Computed values

| Formula | Space group | System | Functional | Remark | Result |
|---|---|---|---|---|---|
| SnGeSi4 | P3m1 | - | GGA-PBEsol | - | mean atomic volume 23 Å³/atom |
| hexagonal PtZn$_{2}$Ge | P6$_{3}$/mmc | +1.5% (0001) biaxial strain | PET-OMat-S (machine-learned potential) | - | mean atomic volume 17 Å³/atom |
| GaAl5As6 | Pmm2 | at 1 GPa | GFN1-xTB (tight binding) | - | mean atomic volume 22 Å³/atom |
| trigonal Au$_{2}$In$_{2}$Sn | P$\bar{3}$m1 | - | PET-OMAD-S (machine-learned potential) | without LO-TO splitting | highest optical phonon frequency at Γ 135 cm⁻¹ |
| orthorhombic V$_{15}$Fe | Cmmm | pressure: 8 GPa | r²SCAN | - | a-axis lattice constant 5.854 Å; cell length b 8.263 Å; c 8.298 Å; crystallographic density D$_{x}$ 6.785 g cm⁻³; ⟨d$_{NN}$⟩ 2.513 Å; shortest bond length from V to its first coordination sphere 2.480 Å |
| monoclinic PdAgF$_{4}$ | C2/m | - | SCAN+rVV10 | - | electronic density of states near the Fermi level (within about 0.2 eV) 0.374 states/eV per atom |
| Ca2Pt2Pd2P3 | I-4m2 | - | HSE12s | - | mean atomic volume 18 Å³/atom |
| orthorhombic Na$_{2}$InGaS$_{4}$ | Amm2 | - | LAK | - | mean atomic volume 25 Å³/atom |
| monoclinic Sr$_{2}$Ca$_{3}$Pt$_{2}$ | C2/m | - | PET-OMat-S (machine-learned potential) | - | bulk elastic modulus 27 GPa |
| Mg3Pd4Ga2 | P-3m1 | +2.4% biaxial strain in the (0001) plane, other dimensions held | optB86b-vdW | doubtful | electronic density of states near the Fermi level (within about 0.2 eV) 0.376 states/eV per atom |
| monoclinic Ag$_{3}$I$_{2}$ClBr$_{6}$ | C2/m | - | r²SCAN | - | a-axis lattice constant 7.504 Å; cell length b 12.47 Å; c 7.903 Å; crystallographic density D$_{x}$ 4.919 g cm⁻³; ⟨d$_{NN}$⟩ 2.692 Å; angle β between the conventional lattice vectors a and c 94.04 deg |
| orthorhombic Nb$_{2}$Ni$_{5}$Pd$_{5}$ | Pmmm | - | r²SCAN | - | a-axis lattice constant 3.717 Å; cell length b 3.850 Å; c 11.32 Å; crystallographic density D$_{x}$ 10.37 g cm⁻³; ⟨d$_{NN}$⟩ 2.624 Å |
| rhombohedral americium monoantimonide | R$\bar{3}$m | - | SCAN+rVV10 | doubtful: it includes the strain energy of another functional's geometry | formation energy per atom -0.9 eV/atom |
| Co5Cu2Al7 | P4/mmm | - | MACE-MPA-0 (machine-learned potential) | - | formation energy per atom -0.5 eV/atom |
| cubic Li$_{3}$Ga | Fm$\bar{3}$m | - | vdW-DF-cx | - | electronic density of states near the Fermi level (within about 0.2 eV) 0.392 states/eV per atom; Fermi-surface average of v$_{F}$ 8.168 10⁵ m/s |
| tetragonal MgCdCo$_{2}$Ni$_{2}$In$_{2}$ | P$\bar{4}$m2 | pressure: 2 GPa | GGA-PBEsol | - | net magnetization 0.1 μ_B/atom |